[r²SCAN] Chevrel-phase Mo3Se4, r²SCAN geometry: average Fermi velocity = 1.61 ×10⁵ m/s
[r²SCAN+SOC] La2BiO2 (I4/mmm), r2SCAN structure: average Fermi velocity = 8.19 ×10⁵ m/s
[HSE06] CaRhIn (Pnma), crystal structure from r2SCAN, cell edges b, a, c in order of increasing length: average Fermi velocity = 6.95 ×10⁵ m/s
[GGA-PBEsol] Li2PtIn (F-43m), r²SCAN geometry: average Fermi velocity = 9.49 ×10⁵ m/s
[HSE06] La2Zn5Pb (Cmcm), r2SCAN-relaxed structure, a < c < b: average Fermi velocity = 4.89 ×10⁵ m/s
[r²SCAN] Li4RhH5 (I4/mmm), r²SCAN geometry: average Fermi velocity = 6.75 ×10⁵ m/s
[GGA-PBEsol] Zr3Te (I-4), r²SCAN geometry: average Fermi velocity = 1.56 ×10⁵ m/s
[LAK] WRh3 (P63/mmc), r2SCAN structure: average Fermi velocity = 4.24 ×10⁵ m/s
[GGA-PBEsol] LaNi2Sn2 (I4/mmm), r²SCAN geometry: average Fermi velocity = 4.97 ×10⁵ m/s
[r²SCAN] IrCuB (Fdd2), r2SCAN-relaxed structure, c < a < b: average Fermi velocity = 4.69 ×10⁵ m/s
[r²SCAN+SOC] CaPdPb (Pnma), crystal structure from r2SCAN, cell edges b, a, c in order of increasing length: average Fermi velocity = 5.00 ×10⁵ m/s
[r²SCAN] RhSb (Pnma), crystal structure from r2SCAN, cell edges b, a, c in order of increasing length: average Fermi velocity = 5.37 ×10⁵ m/s
[HSE06] CaPdSi (P21/c), r2SCAN structure, axes b < a < c: average Fermi velocity = 5.24 ×10⁵ m/s
[LAK] LiPdAl2 (Fm-3m), r²SCAN geometry: average Fermi velocity = 11.7 ×10⁵ m/s
[LAK] Lu2Pd2Pb (P4/mbm), r2SCAN structure: average Fermi velocity = 6.72 ×10⁵ m/s
[HSE06] Ba5Sn3 (I4/mcm), r²SCAN geometry (remark: its Fermi surface is small, so slight doping could change this greatly): average Fermi velocity = 2.77 ×10⁵ m/s